DFT results

compound & system & theory & remark & result \\
\hline
bare TiN(100) & F atom (in F5Mo; bonded to Mo) of the adsorbed product of the step MoF6 → MoF5* + F*, coverage 0.86 per nm² & r²SCAN+rVV10 & the program warned about the relaxation's electronic state; may be in another magnetic state; the product may have lower forms & d(F–Mo) 1.89 Å; vertical offset Δz from the highest non-H atom of the pre-adsorption surface 4.0 Å \\
hydroxylated α-Al2O3(0001), with 15.3 bridging OH per nm² & F atom (in F5Mo; bonded to Mo; accepting an H bond from O; one of 4 alike) of the adsorbed product of the step O-H* + MoF6 → O-MoF5* + HF, coverage 0.73 per nm² & r²SCAN+rVV10 & the product may have lower forms & d(F–Mo) 1.88 Å; H···A hydrogen-bond length (accepted from O) 1.93 Å; vertical offset Δz from the highest non-H atom of the pre-adsorption surface 2.5 Å \\
adsorbate-free Ir(111) & F atom (in F5Mo; bonded to Mo; one of 3 alike) of the adsorbed product of the step MoF6 → MoF5* + F*, coverage 0.98 per nm² & r²SCAN+rVV10 & the product may have lower forms & d(F–Mo) 1.84 Å; vertical offset Δz from the highest non-H atom of the pre-adsorption surface 3.2 Å \\